With MS-PBEl, we obtain for a neutral native Hf interstitial (Hfᵢ) in hexagonal As1 Ga1 Hf4 N2 (P6̄m2, no. 187) (32-atom cell, from the pure elements) (remark: doubtful: it includes the strain energy of another functional's geometry) an E_form of 2.0 eV.
With r²SCAN+rVV10, we obtain for Fe incorporated on the Cu sublattice (Fe(Cu)) in cubic Cu1 Ni1 Ti1 Zn1 (F4̄3m, no. 216) (1 in 8) an energy of substitution of 0.1 eV.
Calculations on the (10-11) surface of Eu (P63/mmc) (11.6 Å film) with DFT (r2SCAN) yield an electronic density of states near the Fermi level (within about 0.2 eV) of 1.702 states/eV per atom, a spin polarization around the Fermi energy of 43.85 % and a max. atomic spin moment ms of 6.841 μB.
With N12, we obtain for monoclinic As8 Au4 Ba3 Sr3 Zn4 (C2/m, no. 12) (remark: doubtful: it includes the strain energy of another functional's geometry) a formation energy per atom of -0.7 eV/atom.
Calculations on the orthorhombic Al1 Cu5 Ni6(001) surface (Immm, no. 71) (10.7 Å film) with DFT (r2SCAN) yield a mean nearest-neighbour (NN) spacing of 2.442 angstrom, a film thickness t from the outermost nuclear positions of 8.991 angstrom and a shortest interatomic distance d_min of 2.405 angstrom.
Calculations on In incorporated on the Sn sublattice (In(Sn)) in trigonal Ir1 La1 Sn1 (P31m, no. 157) (1 in 9) with r²SCAN+SOC yield an electronic density of states near the Fermi level (within about 0.4 eV) of 0.570 states/eV per atom.
Calculations on the monoclinic B1 Ba1 Cu1 Se3(001) surface (C2/m, no. 12) (14.1 Å film) with vdW-DF yield a conduction band minimum below the vacuum level of 3.2 eV.
Calculations on Na incorporated on the Ba sublattice (Na(Ba)) in rhombohedral Ba2 La1 O6 Ru1 (R3̄, no. 148) (1 in 6) with HSE12 (remark: not the ground state; doubtful) yield a computed max. energy gap near EF of 0.798 eV.
Calculations on a neutral Lu vacancy in RbLuO2 (P63/mmc) (32-atom cell) with DD-r²SCANH yield a computed max. energy gap near EF of 3.423 eV, a computed energy gap between occupied and unoccupied states of 0.000 eV, a M_tot per cell of 3 μB and a max. atomic spin moment ms of 0.465 μB.
With hybrid DFT (HSE06), we obtain for the (110) facet of tetragonal tantalum(III) nitride (TaN) (I4₁md, no. 109) (9.2 Å film) a surface formation energy of 3.3 J/m^2.
Calculations on rhombohedral Mo3 Ta4 (R3̄m, no. 166) with EAM (force field) (remark: without LO-TO splitting) yield a highest optical phonon frequency at Γ of 220 1/cm.
Calculations on cubic Hf1 N1 Zr3 (Pm3̄m, no. 221) with vdW-DF3-opt1 yield an electronic density of states near the Fermi level (within about 0.4 eV) of 0.831 states/eV per atom.
With DFT-PBEsol, we obtain for the tetragonal Au1 Ba2(100) surface (I4/mcm, no. 140) (11.8 Å film) a computed Eg of 0.0 eV.
Calculations on the hexagonal Ba3 Ca1 Sr3(0001) surface (P6₃/m, no. 176) (10.3 Å film) with vdW-DF-cx yield an electronic density of states near the Fermi level (within about 0.2 eV) of 1.042 states/eV per atom.
With HSEsol, we obtain for trigonal Ir1 Ru2 Sc3 (P3̄m1, no. 164) a computed Eg of 0.0 eV.
Calculations on H incorporated on the O sublattice (H(O)) in γ-magnesium orthogermanate (1 in 32) with SCAN yield a M_tot per cell of 1 μB and a max. atomic spin moment ms of 0.329 μB.